* luzonite AlGa3As4 (space group P-43m), Cr dopant on an Al site (Cr_Al), atomically ordered alloy: HSE06 hybrid DFT r_min(Cr–As), charge state q = +1 2.44 Å, distance of the Cr atom from the lattice site, charge +1 0.02 Å, r_min(Cr–As), charge state q = 0 2.46 Å, distance of the Cr atom from the lattice site, charge 0 0.12 Å, r_min(Cr–As), charge state q = -1 2.49 Å, distance of the Cr atom from the lattice site, charge -1 0.00 Å